First-principles data

According to TASK, an In vacancy near the interface of Al2O3 on cation-terminated In0.5Ga0.5As(001) (6.4 Å into the In0.5Ga0.5As from interface 2, the lower cation-terminated (001) face of In0.5Ga0.5As against Al2O3, at a site bonded to 4 As) (remark: one site in one model; a metastable level in HSE06; the same calculation in HSE06 missed its lab check) has a thermodynamic charge-state transition energy (-1/-2) from the valence band top of In0.5Ga0.5As of 0.27 eV.